Calculated properties

PET-OMat-S (machine-learned potential) predicts that In2AlPTe3 in Cm has a bulk modulus of 30 GPa.
PET-OMAD-S+D3(BJ) (machine-learned potential) gives Sc2In2GaN5 in R3m a bulk modulus of 203 GPa.
DFT-PBEsol gives MgSiAsP in I212121 a bulk modulus of 69 GPa.
MACE-MPA-0 (machine-learned potential) predicts that tetragonal Y2CoNiB2N2 in No. 115 has a bulk modulus of 183 GPa.
MACE-MPA-0 (machine-learned potential) gives trigonal PdAu2Cu9 in No. 164 a bulk modulus of 138 GPa.
MACE-MPA-0 (machine-learned potential) gives tetragonal MgMnNi4Au2N2 in No. 139 (remark: not the ground state) a bulk modulus of 148 GPa.
DFT-PBEsol predicts that triclinic MgZnSi2Sb3P in No. 1 has a bulk modulus of 57 GPa.
PET-OMat-S (machine-learned potential) predicts that rhombohedral BeZn4S3Te2 in No. 160 has a bulk modulus of 57 GPa.
DFT-PBEsol gives orthorhombic ZrWSi in No. 62 a bulk modulus of 202 GPa.
PET-MAD-S 1.6 (machine-learned potential) gives Ti6Ga2C in P4/mmm a bulk modulus of 123 GPa.
PET-OMat-S (machine-learned potential) gives tetragonal Mg3Cu4Al in No. 123 a bulk modulus of 78 GPa.
DFT-PBEsol gives trigonal Hg2PdCu3 in No. 164 a bulk modulus of 141 GPa.